RPBE//rev-vdW-DF2 gives *CoH(PF3) → *Co(PF3) + *H over Co(0001) (remark: this method puts whole depositions too far uphill; a ligand is bound by another atom than usual; a bond is so stretched that an adsorbate may be little more than its pieces) a reaction energy (each species adsorbed separately) of -0.16 eV.
RPBE//rev-vdW-DF2 predicts that C2H4* → 2 CH2* on Ni(111) (remark: not checked against measurements) has a reaction energy (each species adsorbed separately) of 0.57 eV.
HSE06-D3(BJ)//r²SCAN+rVV10 gives the reaction N-H* + MoOCl4 → N-MoOCl3* + HCl on amorphous Si2N2O (1.7 NH2/nm², 3.4 OH/nm², 3.4 NH/nm²) (surface cell area 1.18 nm²) (remark: not checked against measurements; its edge-sharing tetrahedra may be unusually reactive; one patch of a glass that a learned potential made; other bonds change too; the slab has a lower form) a reaction energy (from the separated reactants to the adsorbed products) of -0.64 eV, a reaction energy (from the separated reactants to the separated products) of -0.33 eV and a desorption energy of the gaseous product of 0.31 eV.
r²SCAN+rVV10//rev-vdW-DF2 gives the reaction Hf(N(CH3)2)4* → Hf(CH3NCH2)(N(CH3)2)3* + H* on Hf/N-terminated HfN(100) (remark: this method puts whole depositions too far uphill; the program warned about an electronic state) a reaction energy (each species adsorbed separately) of -1.00 eV.
optB88-vdW//rev-vdW-DF2 gives the reaction CHCHCCHC* → CCHCCHC* + H* on Rh(111) (remark: not checked against measurements) a reaction energy (each species adsorbed separately) of 0.38 eV.
rev-vdW-DF2 gives the reaction Al(N(CH3)2)2* → Al(N(CH3)2)* + N(CH3)2* on Al-terminated Al3Ta(110) (remark: this method puts whole depositions too far uphill) a reaction energy (each species adsorbed separately) of 0.50 eV.
rev-vdW-DF2 predicts that *CH3NH → *CH3N + *H over Ru(0001) (remark: not checked against measurements) has a reaction energy (each species adsorbed separately) of -0.87 eV.
RPBE//r²SCAN+rVV10 predicts that the etch step *NbO + *Cl → NbOCl(g) (the Nb is an adatom, and takes Cl from the terrace) on Nb(110) with a terrace Cl coverage of 0.8 nm⁻² (1.23 nm² supercell) (remark: not checked against measurements; its electronic state is in doubt; the open-shell product is less sure) has a reaction energy (to the separated products) of 4.11 eV.